Calculations on the band of the Si-O stretch of OH bonded to Si (mixed with the motion of the slab's own bonds; bend of OH bonded to Si; the lower in wavenumber of 2 such; one mode per cell) at the reacting site after the step O-HfI3* + H → O-HfI2* + HI (earlier: HfI4 binds at O-H and loses I as HI) on low-cristobalite SiO2(101) (single-silanol coverage: 4.9 nm⁻²) (1.6 nm² cell) with PBEsol (remark: the product may have lower forms) yield a mean length of the bonds involved in the stretch of 1.652 Å.

Calculations on the band of the antisymmetric C-H stretch of CH3 bonded to N (2 modes per cell) at the reacting site after the step NMe2* → MeN=CH2* + H* (earlier: NMe2 is adsorbed alone) on uncovered (0001) face of ruthenium (1.0 nm² cell) with rev-vdW-DF2 (remark: the product may have lower forms) yield a mean length of the bonds involved in the stretch of 1.106 Å.

With rev-vdW-DF2, we obtain for the band of the Zn-C stretch of CH2 bonded to C and Zn (mixed with the Ga-O stretch of O bonded to Ga, In and Zn; one mode per cell) at the reacting site before the step O-H* + O-ZnEt* → (O)2Zn* + C2H6 (earlier: ZnEt2 binds at O-H and loses Et as C2H6) on amorphous InGaZnO4 surface with 6.9 OH groups per nm² (1.2 nm² cell) (remark: one small patch, and a learned potential made the glass) a mean length of the bonds involved in the stretch of 1.940 Å.

With r2SCAN+rVV10, we obtain for the band of the antisymmetric N-H stretch of weakly hydrogen-bonded NH2 bonded to Si (one mode per cell) at the reacting site before the step N-H* + SiHCl3 → N-SiHCl2* + HCl on β-Si3N4(0001) (NH2: 6.0 nm⁻², NH: 6.0 nm⁻²) (1.5 nm² cell) a mean length of the bonds involved in the stretch of 1.011 Å, a bond-projected interatomic force constant in Cartesian coordinates of 41.9 eV/Å² and a H···N H-bond distance of 2.24 Å.

With r2SCAN+rVV10, we obtain for the band of the antisymmetric C-H stretch of CH3 bonded to O (4 modes per cell) at the reacting site after the step Si-H* + SiPh(OMe)3 → Si-SiPh(OMe)2* + MeOH on H-terminated Si(100)-(2×1) (one H per dimer atom) (1.2 nm² cell) (remark: the product may have lower forms) a mean length of the bonds involved in the stretch of 1.094 Å and a bond-projected interatomic force constant in Cartesian coordinates of 29.5 eV/Å².

Calculations on the band of the symmetric Mo-O stretch of O bonded to Hf and Mo (mixed with the bend of OH bonded to two Hf; 2 modes per cell) at the reacting site after the step O-H* + MoO2Cl2 → O-MoO2Cl* + HCl on amorphous HfO2 surface with 6.7 OH groups per nm² (1.2 nm² cell) with r2SCAN+rVV10 (remark: one small patch, and a learned potential made the glass; the product may have lower forms) yield a mean length of the bonds involved in the stretch of 1.787 Å, a bond-projected interatomic force constant in Cartesian coordinates of 30.3 eV/Å² and a contribution of the assigned motion to the band of 47 %.

With PBEsol, we obtain for the band of the O-H stretch of weakly hydrogen-bonded OH bonded to Si (2 modes per cell) at the reacting site after the step O-H* + SiMe3(NMe2) → O-SiMe3* + HNMe2 on Si0.5Ge0.5(100), with OH on each dimer's Si and H on its Ge, on alternate sides of the row (1.2 nm² cell) (remark: one random arrangement of the alloy; the product may have lower forms) a mean length of the bonds involved in the stretch of 0.977 Å.

With rev-vdW-DF2, we obtain for the band of the C-C stretch of CH3 bonded to C (mixed with the rock of CH3 bonded to C; bend of CH bonded to two C and Ru; one mode per cell) at the reacting site after the step Ru(EtCp)2 → C14H17Ru* + H* (Ru(EtCp)2 dissociates at a C-H bond of an ethyl's CH3) on O/Ir(111) at θ = 1/4 ML, fcc hollow sites, (2×2) (1.0 nm² cell) (remark: the product may have lower forms) a mean length of the bonds involved in the stretch of 1.528 Å.

With PBEsol, we obtain for the band of the antisymmetric C-H stretch of CH3 bonded to Si (6 modes per cell) at the reacting site after the step SiMe3(NMe2) → SiMe3* + NMe2* on uncovered (111) face of silver (1.2 nm² cell) (remark: the product may have lower forms) a mean length of the bonds involved in the stretch of 1.105 Å.

Calculations on the band of the Ge-O stretch of O bonded to Ge and Mo (one mode per cell) at the reacting site after the step MoO2Cl* → MoO2* + Cl* (earlier: MoO2Cl2 dissociates at its bond to Cl) on clean (100) face of germanium with p(2×2)-ordered buckled dimers (1.3 nm² cell) with r2SCAN+rVV10 (remark: the product may have lower forms) yield a mean length of the bonds involved in the stretch of 1.871 Å and a bond-projected interatomic force constant in Cartesian coordinates of 10.2 eV/Å².

With PBEsol, we obtain for the band of the Mo-O stretch of O bonded to Cu and Mo (one mode per cell) at the reacting site after the step MoO2Cl2 → MoO2Cl* + Cl* on bare Cu(110) (1.1 nm² cell) (remark: the product may have lower forms) a mean length of the bonds involved in the stretch of 1.741 Å.

Calculations on the band of the Zr-O stretch of O bonded to Hf and Zr (mixed with the symmetric Hf-O stretch of O bonded to Hf and Zr; the higher in wavenumber of 2 such; one mode per cell) at the reacting site after the step O-H* + O-HfCl3* → (O)2HfCl2* + HCl (earlier: HfCl4 binds at O-H and loses Cl as HCl) on hydroxylated monoclinic ZrO2(-111), with 4.5 bridging OH per nm² (1.3 nm² cell) with rev-vdW-DF2 (remark: the product may have lower forms) yield a mean length of the bonds involved in the stretch of 1.949 Å.

Calculations on the band of the W-F stretch of F bonded to Mo and W (2 modes per cell) at the reacting site before the step WF5* → WF4* + F* (earlier: WF6 dissociates at its bond to F) on bare Mo(110) (1.1 nm² cell) with rev-vdW-DF2 yield a mean length of the bonds involved in the stretch of 1.993 Å.

Calculations on the band of the Hf-Cl stretch of Cl bonded to Hf (one mode per cell) at the reacting site after the step HfCl4 → HfCl3* + Cl* on W(110) with 0.5 ML O in threefold hollows, (2×1) (1.1 nm² cell) with PBEsol (remark: the product may have lower forms) yield a mean length of the bonds involved in the stretch of 2.328 Å.

Calculations on the band of the Mo-O stretch of O bonded to Mo (one mode per cell) at the reacting site after the step MoO2Cl* → MoO2* + Cl* (earlier: MoO2Cl2 dissociates at its bond to Cl) on clean anatase TiO2(101) (1.2 nm² cell) with rev-vdW-DF2 (remark: the product may have lower forms) yield a mean length of the bonds involved in the stretch of 1.686 Å.

Calculations on the band of the antisymmetric C-H stretch of CH3 bonded to C (the highest in wavenumber of 3 such; 2 modes per cell) at the reacting site after the step ZnEt2 → ZnEt* + Et* on uncovered (111) face of rhodium (1.0 nm² cell) with r2SCAN+rVV10 (remark: the product may have lower forms) yield a mean length of the bonds involved in the stretch of 1.096 Å, a bond-projected interatomic force constant in Cartesian coordinates of 28.9 eV/Å² and a contribution of the assigned motion to the band of 78 %.

Calculations on the band of the Co-O stretch of O bonded to three Co and Mo (mixed with the Mo-O stretch of O bonded to three Co and Mo; one mode per cell) at the reacting site after the step MoOCl4 → MoOCl3* + Cl* on uncovered (0001) face of cobalt (0.8 nm² cell) with PBEsol (remark: the product may have lower forms) yield a mean length of the bonds involved in the stretch of 1.986 Å.